When K2BiInBr6 in No. 146 is calculated with r2SCAN+rVV10, the electron effective mass is 0.84 m_e. When K4CePu3S8 in No. 166 is calculated with r2SCAN+rVV10, the electron effective mass is 21.00 m_e. When TlHgPS4 in P21/m is calculated with r2SCAN+rVV10, the electron effective mass is 0.58 m_e. When Ho3InS6 in No. 58 is calculated with r²SCAN, the electron effective mass is 0.55 m_e.